First-principles data

| Crystal | Space group | Case | Functional | Remark | Result | expt. |
|---|---|---|---|---|---|---|
| AlNbRu$_2$ | Fm-3m | platinum dopant on a ruthenium site (Pt$_{\mathrm{Ru}}$), 1 of 16 replaced | BEEF-vdW | - | electronic density of states near the Fermi level (within about 0.4 eV) 0.417 states/eV per atom | - |
| Ag$_2$MgSn | P4/mmm | neutral tin-on-silver antisite defect (Sn$_{\mathrm{Ag}}$), 32 atoms per supercell | DFT (r2SCAN) | - | electronic density of states near the Fermi level (within about 0.4 eV) 0.305 states/eV per atom | - |
| CaRuFeSi2 | I-4m2 | - | TM | - | electronic density of states near the Fermi level (within about 0.4 eV) 0.746 states/eV per atom | - |
| AlPt$_2$ | Pnma | tin dopant on an aluminum site (Sn$_{\mathrm{Al}}$), 1 of 8 replaced | optB86b-vdW | - | electronic density of states near the Fermi level (within about 0.4 eV) 0.355 states/eV per atom | - |
| Zr3Pd3NiAs4 | Pm | neutral Ni-on-Zr antisite (next to 5 As, 1 Ni and 4 Pd), 33-atom cell | DFT (r2SCAN) | - | electronic density of states near the Fermi level (within about 0.4 eV) 0.410 states/eV per atom | - |
| C$_2$Ge$_7$Si$_5$ | R3m | phosphorus dopant on a germanium site (P$_{\mathrm{Ge}}$) (site 7 of 7), 4.76% P-doped | DFT (PBEsol) | - | electronic density of states near the Fermi level (within about 0.4 eV) 0.147 states/eV per atom | - |
| NbCrPt6 | P4/mmm | neutral H interstitial, 32-atom cell | DFT (PBEsol) | - | electronic density of states near the Fermi level (within about 0.4 eV) 0.740 states/eV per atom; spin polarization around the Fermi energy 54.77 %; total spin magnetic moment of the cell 14.68 μB; maximum local spin moment 3.231 μB | - |
| L12 MnNi$_3$ | Pm-3m | - | hybrid DFT (HSE06) | - | electronic density of states near the Fermi level (within about 0.4 eV) 0.373 states/eV per atom; spin polarization around the Fermi energy -41.12 %; maximum local spin moment 3.953 μB | ordered moment 3.18 μB (powder, for Mn, ordered, W = 0.905, neutron diffraction) |
| TaW2Mo | P4mm | - | MS0 | - | electronic density of states near the Fermi level (within about 0.4 eV) 0.431 states/eV per atom | - |
| AuPd$_2$Zn$_6$ | P-62m | neutral palladium-site vacancy (V$_{\mathrm{Pd}}$), 27 atoms per supercell | hybrid DFT (HSE06) | - | electronic density of states near the Fermi level (within about 0.4 eV) 0.248 states/eV per atom | - |
| Ca$_4$NPd$_2$ | I4/mmm | - | DFT (LDA) | - | electronic density of states near the Fermi level (within about 0.4 eV) 0.427 states/eV per atom | - |
| BiMgO$_6$Rh$_2$ | R3 | neutral rhodium-on-bismuth antisite defect (Rh$_{\mathrm{Bi}}$), 40 atoms per supercell | GAM | doubtful: the average over energy may be far from the value at the Fermi level itself, and can even change the other way | electronic density of states near the Fermi level (within about 0.4 eV) 0.335 states/eV per atom | - |
| CrGaRh$_6$ | P4/mmm | neutral gallium-site vacancy (V$_{\mathrm{Ga}}$), 32 atoms per supercell | DFT (PBEsol) | - | electronic density of states near the Fermi level (within about 0.4 eV) 1.051 states/eV per atom; spin polarization around the Fermi energy 9.64 %; total spin magnetic moment of the cell 2.733 μB; maximum local spin moment 1.205 μB | - |
| Co$_4$PSi$_3$Y$_2$ | P4mm | - | hybrid DFT (HSE06) | - | electronic density of states near the Fermi level (within about 0.4 eV) 0.297 states/eV per atom; spin polarization around the Fermi energy 2.69 %; maximum local spin moment 0.904 μB | - |
| SrCa2Au | P4/mmm | neutral Ca vacancy, 32-atom cell | OFR2 | - | electronic density of states near the Fermi level (within about 0.4 eV) 0.899 states/eV per atom | - |
| Ge$_2$Mo$_5$V | P-4m2 | neutral interstitial oxygen (O$_{\mathrm{i}}$), 32 atoms per supercell | hybrid DFT (HSE06) | - | electronic density of states near the Fermi level (within about 0.4 eV) 0.420 states/eV per atom | - |
| SrY2Sn9 | P4/mmm | neutral Sn vacancy (site 3 of 4), 24-atom cell | HISS | - | electronic density of states near the Fermi level (within about 0.4 eV) 0.423 states/eV per atom | - |
| CGe$_2$Si | Pm | neutral germanium-site vacancy (V$_{\mathrm{Ge}}$) (site 2 of 6), 24 atoms per supercell | DFT (LDA) | - | electronic density of states near the Fermi level (within about 0.4 eV) 0.155 states/eV per atom | - |
| Nb$_3$Se$_8$W | - | ultrathin sheet | hybrid DFT (HSE06) | - | electronic density of states near the Fermi level (within about 0.4 eV) 0.355 states/eV per atom | - |
| IrO$_5$W | Amm2 | nitrogen dopant on an oxygen site (N$_{\mathrm{O}}$) (next to 2 W), 10% N-doped | hybrid DFT (HSE06) | - | electronic density of states near the Fermi level (within about 0.4 eV) 0.141 states/eV per atom | - |
| CuPd$_9$Zr$_2$ | P4/mmm | - | rev-vdW-DF2 | - | electronic density of states near the Fermi level (within about 0.4 eV) 0.639 states/eV per atom | - |
| Bi$_2$RhTi$_4$ | C2/c | - | HISS | doubtful: the average over energy may be far from the value at the Fermi level itself, and can even change the other way | electronic density of states near the Fermi level (within about 0.4 eV) 0.536 states/eV per atom | - |
| GaLa$_4$Sn$_3$ | Pmm2 | lead dopant on a gallium site (Pb$_{\mathrm{Ga}}$), 1 of 4 replaced | HISS | - | electronic density of states near the Fermi level (within about 0.4 eV) 0.611 states/eV per atom | - |
| Ba$_8$Pt$_3$S | R-3m | strontium dopant on a barium site (Sr$_{\mathrm{Ba}}$) (next to 2 Pt and 1 S), 12.5% Sr-doped | HSEsol | - | electronic density of states near the Fermi level (within about 0.4 eV) 0.579 states/eV per atom | - |
| D019 Fe$_3$Ga | P6$_3$/mmc | sodium dopant on a gallium site (Na$_{\mathrm{Ga}}$), 1 of 6 replaced | HSE12 | - | electronic density of states near the Fermi level (within about 0.4 eV) 0.300 states/eV per atom; spin polarization around the Fermi energy -22.53 %; total spin magnetic moment of the cell 53.51 μB; maximum local spin moment 3.207 μB | - |
| C$_4$MoSi$_2$Ti$_5$ | P3m1 | neutral silicon-site vacancy (V$_{\mathrm{Si}}$) (next to 6 Ti), 48 atoms per supercell | r²SCAN+SOC | - | electronic density of states near the Fermi level (within about 0.4 eV) 0.365 states/eV per atom | - |
| GeIrPt | F-43m | palladium dopant on a platinum site (Pd$_{\mathrm{Pt}}$), 1 of 8 replaced | DFT (r2SCAN) | - | electronic density of states near the Fermi level (within about 0.4 eV) 0.331 states/eV per atom | - |
| Mo$_5$W$_7$ | Cmmm | neutral molybdenum-on-tungsten antisite defect (Mo$_{\mathrm{W}}$) (site 2 of 3), 24 atoms per supercell | r²SCAN+SOC | - | electronic density of states near the Fermi level (within about 0.4 eV) 0.505 states/eV per atom | - |
| Ta2WSnS8 | P1 | N substituting for S (site 4 of 8), 1 in 16 | SOGGA11 | - | electronic density of states near the Fermi level (within about 0.4 eV) 0.311 states/eV per atom | - |
| AlB2-type yttrium diboride | - | - | DFT (LDA) | - | electronic density of states near the Fermi level (within about 0.4 eV) 0.345 states/eV per atom | - |
| HfRuPtSi2 | I-4m2 | - | vdW-DF3-opt1 | - | electronic density of states near the Fermi level (within about 0.4 eV) 0.370 states/eV per atom | - |
| epsilon-tricobalt nitride | - | iron dopant on a cobalt site (Fe$_{\mathrm{Co}}$), 1 of 18 replaced | DFT (PBEsol) | - | electronic density of states near the Fermi level (within about 0.4 eV) 1.223 states/eV per atom; spin polarization around the Fermi energy -42.12 %; total spin magnetic moment of the cell 15.8 μB; maximum local spin moment 1.893 μB | - |